First-principles data

## Ga3Al2BP6 (P3m1), on the lattice of Ga3Al2BAs6
r²SCAN results
remark: without LO-TO splitting
highest zone-center phonon: 666 cm⁻¹

## TiTaCr4 (F-43m), +2% biaxial strain in the (110) plane, other dimensions held
r²SCAN results
remark: without LO-TO splitting
highest zone-center phonon: 389 cm⁻¹

## Ti2MoAl2 (Amm2)
PET-OMAD-S (machine-learned potential) results
remark: without LO-TO splitting
highest zone-center phonon: 309 cm⁻¹

## LuSb2O4Cl (P4/mmm)
r²SCAN results
remark: without LO-TO splitting
highest zone-center phonon: 574 cm⁻¹

## ordered In0.6Al0.4P0.4As0.6 (R3m), -1% biaxial strain in the (0001) plane
PBEsol results
remark: without LO-TO splitting
highest zone-center phonon: 430 cm⁻¹

## TlSe-type In0.5Ga0.5Te (I4/mcm), at 4 GPa
PBEsol results
remark: without LO-TO splitting
highest zone-center phonon: 220 cm⁻¹

## LuHCl (R-3m)
r²SCAN+D3(BJ) results
remark: without LO-TO splitting
highest zone-center phonon: 1179 cm⁻¹

## Tl2HSBr (P4mm)
HSE06 results
remark: without LO-TO splitting
highest zone-center phonon: 2686 cm⁻¹

## Pb4Cd2Se5Te (P-3m1), +1.5% biaxial strain in the (0001) plane
PET-MAD-S 1.6 (machine-learned potential) results
remark: without LO-TO splitting
highest zone-center phonon: 150 cm⁻¹

## Mg2Hf2Pd (I4/mmm)
r²SCAN results
remark: without LO-TO splitting
highest zone-center phonon: 246 cm⁻¹

## Cu2HgPbSSe3 (Cm), on the lattice of Cu2HgGeSSe3
PET-MAD-S 1.6 (machine-learned potential) results
remark: without LO-TO splitting
highest zone-center phonon: 329 cm⁻¹

## SrAgO2 (P4/mmm)
HSE06 results
remark: without LO-TO splitting
highest zone-center phonon: 558 cm⁻¹